First-principles data

When an O atom (neighbours Ga at 1.85 Å (which has 5 O), Ga at 1.87 Å (5 O), Ga at 1.88 Å (3 O); 5.05 Å from the defect) at an O vacancy holding one H (charge 0; as H on metal; the missing O was bonded to 3 Ga; nearest metals Ga at 2.1 Å, Ga at 2.3 Å, Ga at 2.5 Å, Ga at 3.2 Å and In at 3.4 Å) in a-InGaO (In:Ga = 1:5) is calculated with r²SCAN (remark: a learned potential made the glass; this form is never the stable one in HSE06), the s-projected atomic spin population (PAW sphere) is 0.003 electrons and the on-site p spin magnetisation within the PAW radius is 0.051 electrons.
We ran HSE06 on r2SCAN geometries on an In atom (neighbours O at 2.09, 2.16, 2.20, 2.27, 2.27 and 2.27 Å; nearest metal Ga at 3.25 Å; 5.6 Å from the defect) at an O vacancy holding one H (charge 0; as H on metal; the missing O was bonded to 2 In and 1 Ga; nearest metals In at 2.0 Å, Ga at 2.2 Å, Ga at 2.9 Å, In at 3.3 Å and In at 3.6 Å) in a-InGaO (In:Ga = 3:1) (remark: a learned potential made the glass; it may ionize in a larger cell; this form is never the stable one in HSE06) and found that its s-projected atomic spin population (PAW sphere) is 0.005 electrons, its on-site p spin magnetisation within the PAW radius is 0.001 electrons and its d-orbital spin population in the atom's PAW sphere is 0.001 electrons.